First-principles data

We ran LAK ΔSCF on r²SCAN geometries on the O atom (of those within 4 Å) whose 1s level changes most at an O vacancy holding one H (charge -1; with two electrons trapped on metals) in amorphous In-Ga-Zn-O (In:Ga:Zn = 1:3:6) (remark: not checked against measurements; a learned potential made the glass; some sites may ionize in a larger cell; some sites aren't minima in HSE06; some sites include a lasting rearrangement of the glass; most sites are probably less stable than at charge +1) and found that its 1σ spread of the O 1s core-level binding-energy shift over 31 sites is 0.41 eV.